r2SCAN+rVV10 run on LiRb₂SbS₄ [Fddd] finished: b-axis electron effective mass = 0.48 m_0, m_e*[100] = 0.55 m_0, electron effective mass along the c axis = 1.1 m_0
r2SCAN+rVV10 run on Sr₅Sb₂O₂ [Ima2] finished: electron effective mass along the c axis = 0.36 m_0, b-axis electron effective mass = 0.42 m_0, m_e*[100] = 0.61 m_0
r2SCAN+rVV10 run on Al₂Ca₅Sb₆ [Pbam] finished: b-axis electron effective mass = 0.25 m_0, electron effective mass along the c axis = 0.28 m_0, m_e*[100] = 4.1 m_0
r2SCAN+rVV10 run on Cs2Rb2ZnP2 [R-3m] finished: electron eff. mass (ab plane) = 0.31 m_0, electron effective mass along the c axis = 0.32 m_0
DFT (r2SCAN) run on MgCuRbF₆ [Imma] finished: b-axis electron effective mass = 2.0 m_0
DFT (r2SCAN) run on vanadium(III) sulfide (V₂S₃) [P2₁/m] finished: b-axis electron effective mass = 2.3 m_0, electron effective mass in a direction tilted 8 degrees from the c axis = 6.0 m_0, m_e* (8° from a*) = 11 m_0
r2SCAN+rVV10 run on KCs₂At₃ [P3̄m1] finished: electron eff. mass (ab plane) = 0.30 m_0, electron effective mass along the c axis = 0.29 m_0
r2SCAN+rVV10 run on (ClF2)(AsF6) [C2/c] finished: b-axis electron effective mass = 4.2 m_0, electron effective mass in a direction tilted 13 degrees from the c axis = 7.7 m_0, m_e* (13° from a*) = 30 m_0
r2SCAN+rVV10 run on ZrAg₂Rb₂Se₃S [P1] finished: electron m* at 17° relative to the a–b plane normal = 0.37 m_0, m_e* at 19° from b = 0.40 m_0, m_e* (8° from a*) = 0.53 m_0
DFT (r2SCAN) run on LuNa₉Si₄S₁₂ [C2] finished: electron effective mass along the c axis = 1.8 m_0, b-axis electron effective mass = 2.2 m_0, electron effective mass m* parallel to the reciprocal axis a* = 6.3 m_0
r2SCAN+rVV10 run on C9H11Br2NO5 [P-1] finished: m_e* at 5° from b = 4.9 m_0, m_e* (10° from a*) = 22 m_0
DFT (r2SCAN) run on BiBaKO₄ [I4mm] finished: electron eff. mass (ab plane) = 0.65 m_0, electron effective mass along the c axis = 0.97 m_0